DFT results

At the PBE level, the (11-20) surface of AgAl [P-6m2] (8.9 Å film) shows a mean nearest-neighbour (NN) spacing of 2.710 Å, a z_max − z_min of the slab's atomic positions of 7.180 Å and a min. internuclear distance of 2.670 Å. At the PBEsol level, the (11-20) surface plane of As2Mn2Sr [P-3m1, trigonal] (4.0 Å thick) (remark: not the ground state) shows a mean nearest-neighbour (NN) spacing of 2.480 Å, a z_max − z_min of the slab's atomic positions of 2.225 Å and a min. internuclear distance of 2.344 Å. According to PBE, the (010) surface of Pt2GeSi [Pmc21] (18.3 Å film) has a mean nearest-neighbour (NN) spacing of 2.430 Å, a z_max − z_min of the slab's atomic positions of 16.82 Å and a min. internuclear distance of 2.343 Å. At the r²SCAN level, the (11-20) surface plane of ordered Hg0.5Zn0.5Te [R3m, rhombohedral] (8.9 Å thick) shows a mean nearest-neighbour (NN) spacing of 2.657 Å, a z_max − z_min of the slab's atomic positions of 7.562 Å and a min. internuclear distance of 2.600 Å.